- AuGaAsCl [I212121]: DFT (PBE) softest optical mode frequency at q = 0 (negative if unstable) 31.24 1/cm
- Ti2AgIn [P4mm]: DFT-LDA softest optical mode frequency at q = 0 (negative if unstable) 122.3 1/cm
- ordered Si0.5Ge0.5 [Pmna], (001) biaxial strain, ε = -1%: DFT (PBEsol) softest optical mode frequency at q = 0 (negative if unstable) 68.68 1/cm
- MoFeNi [P3m1]: PET-OMat-S (machine-learned potential) softest optical mode frequency at q = 0 (negative if unstable) 76.45 1/cm
- tetragonal zirconium dioxide, -2.25% [110] uniaxial strain, lateral dimensions fixed: DFT (PBEsol) softest optical mode frequency at q = 0 (negative if unstable) 138.6 1/cm, relative permittivity ε_r (electronic contribution, averaged over directions) 5.599, zero-frequency electronic refractive index (directional average) 2.366; vs experimental value: ZrO2 (tetragonal, P42/nmc): refractive index = 2.05 (film, visible region, approximate); unstrained ZrO2 (tetragonal, P42/nmc): electronic permittivity = 4.9 (orientation average)
- ordered Ge0.375Si0.625 [Cmm2], 6 GPa: CHGNet 0.3.0 (machine-learned potential) softest optical mode frequency at q = 0 (negative if unstable) 57.73 1/cm
- SnGe9 [R3m]: GFN1-xTB (tight binding) softest optical mode frequency at q = 0 (negative if unstable) 30.60 1/cm
- Hf3Sn3N8 [R-3m]: PET-OMat-S (machine-learned potential) softest optical mode frequency at q = 0 (negative if unstable) 77.97 1/cm